Simulation summary

DFT (r2SCAN) run on N segregated at the Σ9 (114)[1-10] symmetric tilt grain boundary in bcc W, 1 solute atom per 0.85 nm² (remark: this method missed its lab check) finished: segregation energy from an interstitial site in bulk W (negative if bound) (most stable site) = -2.61 eV